Simulation summary

compound  case  theory  remark  result
aqueous cleavage of the Si-O bond of Si(OH)2-O in the ring Si(OH)2O(Si(OH)2O)3 (a cluster model of SiO2) by HF with H3O⁺  explicit solvation by 3 extra waters, 1 molar etchant in preassociated form, associative channel, distinct from the lowest channel identified  ωB97M-V/C-PCM//B3LYP-D4  this method missed its lab check  Gibbs free energy barrier at 25 °C (largest rise from the reactants or any preceding minimum) 57.3 kJ mol⁻¹
Rh(CH3C(O)CHC(CH2)O)(acac)2 adsorbed on Si-terminated MnP-type RhSi(011) (axes b < a < c)  acac: acetylacetonate  r²SCAN+rVV10//rev-vdW-DF2  the same calculation in rev-vdW-DF2 missed its lab check  formation energy referenced to solid Rh and gas-phase CH4, H2O and H2 14.78 eV
single Ta atom on freestanding pristine monolayer NbS2 in the 1H phase  at the site where it adsorbs  rev-vdW-DF2  -  net atomic charge of Ta from Bader analysis 1.28 e; local magnetic moment on the Ta atom from Hirshfeld partitioning 0.00 Bohr magnetons; net spin moment 0 Bohr magnetons; shortest Ta-S distance 2.27 Å; shortest Ta-Nb distance 2.96 Å
NO-covered Si/Ti-terminated C54-TiSi2(131) (a < b < c setting)  1.11 nm² of surface per periodic cell  rev-vdW-DF2  not checked against measurements; at best metastable in rev-vdW-DF2  ΔE_ads per adsorbate (mean, 9.0 nm^-2, negative = exothermic) -2.46 eV
initially bare Cu(111), after adsorbing 1.5 N per nm²  reaction NH3(g) → N(surface) + 3/2 H2(g), 0.66 nm² cell  rev-vdW-DF2//r²SCAN+rVV10  r2SCAN+rVV10 missed its lab check  ΔEr averaged over coverage from 0 to this value 2.26 eV
amorphous In-Ga-Zn oxide (In:Ga:Zn = 5:1:6)  Zn atom (bonded to 4 O; 3.53 Å from the defect) at an O vacancy holding one H (charge -1; as H on metal; the missing O was bonded to 1 In, 1 Ga and 1 Zn; nearest metals Ga at 1.8 Å, Zn at 2.1 Å, In at 2.7 Å, In at 3.0 Å and Zn at 3.0 Å)  HSE06 on r²SCAN geometries  such values missed their lab check; a learned potential made the glass; it may ionize in a larger cell; metals trap two of the electrons, and in HSE06 such forms are almost never as stable as charge +1; includes a lasting rearrangement of the glass  electric quadrupole interaction constant C_Q(⁶⁷Zn) 14.7 MHz
amorphous In-Ga-O with In:Ga = 2:1  O atom (bonded to 2 In and 1 Ga; 3.35 Å from the defect) at an O vacancy holding one H (charge -1; as H on metal; the missing O was bonded to 3 In and 1 Ga; nearest metals In at 1.7 Å, Ga at 2.2 Å, In at 2.2 Å, Ga at 2.5 Å and Ga at 3.5 Å)  r²SCAN  such values missed their lab check; a learned potential made the glass; metals trap two of the electrons, and in HSE06 such forms are almost never as stable as charge +1  ¹⁷O quadrupolar coupling constant C_Q 4.61 MHz; asymmetry ηQ of the quadrupole coupling tensor 0.29
one bismuth atom on an unsupported 1H-NbS2 monolayer with a pair of sulfur vacancies stacked directly above one another in the two faces  adsorption geometry, 46-atom sheet under periodic boundary conditions  rev-vdW-DF2  -  work function of the atom-bearing side 5.82 eV
γ-Ni2Zn11  -  r²SCAN+rVV10//rev-vdW-DF2  not checked against measurements  ΔGf(200 °C), harmonic approximation -0.155 eV/atom; ΔGf(300 °C), harmonic approximation -0.152 eV/atom; ΔGf(400 °C), harmonic approximation -0.149 eV/atom
neutral loss of AsH3 on electron ionization of gaseous ZnCl2(AsH3) (products: ZnCl2⁺ + AsH3 + 2 e⁻)  -  ωB97M-V//ωB97X-D3(BJ)  not checked against measurements  thermodynamic threshold (T = 0 K) 12.01 eV
bare W(110)  Ru atom (bonded to 4 O) of intact adsorbed RuO4, coverage 0.88 per nm²  PBEsol ΔSCF on r²SCAN+rVV10 geometries  not checked against measurements; partly dissociated, with a bond stretched by over 18%; at best metastable, as a reacted form is lower; less sure for a transition metal in a compound  ΔBE(Ru 3d5/2) vs. Ru bonded to 4 O in gas-phase RuO4, after adding the work function Φ of the adsorbate-free surface -9.27 eV
amorphous multicomponent oxide with In, Ga and Zn cations in a mole ratio of 4:1:1  Zn atom (bonded to 4 O and 1 H; to 4 O without the defect; 2.01 Å from the defect) at interstitial H (charge -1; as H on metal; nearest metals In at 1.9 Å, Zn at 2.0 Å, In at 2.0 Å, Ga at 3.2 Å and In at 3.5 Å)  LAK on r²SCAN geometries  such values missed their lab check; a learned potential made the glass; usually not the lowest form at this charge  electric quadrupole interaction constant C_Q(⁶⁷Zn) -16.7 MHz
isolated neutral In–Bi atom pair  in the lowest electronic state located  scalar-relativistic r²SCAN  -  highest occupied molecular orbital (HOMO) energy at r = 2.6 Å -4.50 eV
clean InP(110)  reaction Si2H6(g) → SiH3* + SiH3* (dissociative adsorption; SiH3 goes to the In atom and SiH3 to the P atom) at two top atoms that surface each other across a trough (bare In and bare P), 1.47 nm² cell  RPBE//r²SCAN+rVV10  not checked against measurements  reactant Ead (negative for exothermic adsorption) 0.20 eV; energy change on forming the product from the separated reactants 0.18 eV
free-standing (001)-cut slab of Pbca TiO2 (brookite) containing 6 layers of metal atoms  indexing cell 9.2 Å × 5.4 Å × 5.1 Å, HCl uptake of 2 per 50 Å² per side  PBEsol on r²SCAN+rVV10 geometries  not checked against measurements; these methods wrongly put other TiO2 phases below rutile  energy relative to bulk rutile (P42/mnm) and isolated HCl at 0 K 39.7 meV per cation; total energy of the uncleaved crystal relative to that of bulk rutile (space group P42/mnm) -41.9 meV per cation
a-Al2O3 slab with 7.2 surface OH per nm²  reaction Ru(tmm)(CO)3 → Ru(tmm)(CO)2* + CO (Ru(tmm)(CO)3 = tricarbonyl(trimethylenemethane)ruthenium) at a full inhibitor layer of butylphosphonic acid (bound by BuPO3H2 + OH* → PC4H10O3* + H2O; 5.4 per nm²), less one molecule per cell,, at a gas pressure of 10 Pa, in a 1.11 nm² simulation cell  transition-state theory on HSE06-D3(BJ)//r²SCAN+rVV10  not checked against measurements; a structure isn't fully relaxed; from a constrained structure, not a true saddle; one patch of a glass that a learned potential made; other bonds change too; the reference layer relaxed to a lower form; the slab has a lower form; with estimated vibrations  log10 of the forward rate constant from the adsorbed state (s⁻¹) at 250 °C -49.4